DFT results

Formula & System & Functional & Remark & Result \\
\hline
amorphous In-Ga-Zn oxide (In:Ga:Zn = 5:1:3) & O atom (bonded to 3 In and 1 Zn; 3.62 Å from the defect) at interstitial H (charge +1; as a hydroxyl; nearest metals Zn at 2.4 Å, In at 2.7 Å, In at 2.9 Å, In at 2.9 Å and In at 2.9 Å) & LAK on r2SCAN geometries & such values missed their lab check; a learned potential made the glass; includes a lasting rearrangement of the glass & oxygen-17 quadrupolar coupling C_Q 2.60 MHz \\
OH-terminated MgO(111) with a bridging OH density of 13.1 nm⁻² & C atom (in C6H6N; bonded to N and 2 C) of the adsorbed product of the step OH* + aniline → NHPh* + H2O, adsorbed at a surface density of 1.09 × 10¹⁴ per cm² & HSE06 ΔSCF on r2SCAN+rVV10 geometries & the product may have lower forms & C 1s BE (vs. E$_{vac}$ of the adsorbate-free surface, one-point calibration to experiment) 288.52 eV \\
rutile TiO$_{2}$ with 2 Al_Ti and 1 V_O per 16-f.u. cell & lowest arrangement found, (001) film at 0% biaxial strain, space group Fmm2, the ideal rutile cell's axes a ≤ b & DFT (LDA) & the same calculation in PBEsol on the r2SCAN+rVV10 structure missed its lab check & optical dielectric constant along the a axis 6.27; bb component of the electronic dielectric tensor 6.27; clamped-ion dielectric constant in the c direction 7.71 \\
anatase TiO$_{2}$:Lu (2 Lu replacing Ti, 1 O vacancy, 12-formula-unit cell) & lowest in energy of the arrangements tried, cell shape and volume relaxed, space group P1, parent anatase cell axes with a ≤ b & DFT-PBEsol & not checked against measurements; includes local shifts around the defects & mean Ti polar displacement along the a axis 0.011 Å; average polar displacement of Ti along b 0.008 Å; mean Ti polar displacement ⟨u$_{c}$⟩ 0.007 Å; polarization estimated from nominal ionic charges 2.1 μC/cm² \\
electron-induced dipolar dissociation of gaseous SiHFI into F⁻ and SiHI⁺ & - & B2GP-PLYP-D3(BJ)//ωB97X-D3(BJ) & not checked against measurements & reaction threshold energy from thermochemistry at 0 K 10.36 eV \\
(La + Ta)-doped rutile TiO$_{2}$ (8-f.u. cell, Ti sites substituted with 1 La and 1 Ta) & most stable configuration found, cell and ions fully relaxed, P1 symmetry, ideal rutile axes (a ≤ b) & DFT (LDA) & the same calculation in PBEsol on the r2SCAN+rVV10 structure missed its lab check; the rutile cell is partly reconstructed & optical dielectric constant along the a axis 5.46; bb component of the electronic dielectric tensor 5.52; clamped-ion dielectric constant in the c direction 6.68 \\
gaseous AlCl3(C2H4) & - & PBE0-D3(BJ) & - & dipole moment μ 4.22 D; HOMO level -8.82 eV; calculated E$_{LUMO}$ − E$_{HOMO}$ 6.78 eV; zero-point vibrational energy 153.5 kJ mol⁻¹; S° at T = 298 K 400 J/(mol K); harmonic frequency of the strongest IR band 578 cm-1 \\
an O vacancy near the interface of Si4O5N2 on Si(001) & 0.3 Å into the amorphous Si4O5N2 from interface 1, total charge 0, reaction: Si-Si + NH3 → Si-NH2 + H-Si & DFT-r2SCAN & one path at one site in one model; an end point may not be fully relaxed; not checked against measurements & ΔE = E$_{final}$ − E$_{initial}$ -0.70 eV \\